Simulation summary

1. hydroxylated α-cristobalite SiO2(101) (single silanols, 4.9 OH/nm²), band of the O-H stretch of weakly hydrogen-bonded OH bonded to Si (the higher in wavenumber of 2 such; 2 modes per cell) at the reacting site before the step O-H* + HfCp(NMe2)3 → O-Hf(C5H5)(NMe2)2* + HNMe2, in-plane cell area of 1.6 nm²: DFT (PBEsol) (remark: not checked against measurements; rough, from few k-points) I_IR per cell (in-plane, x + y) 790 km/mol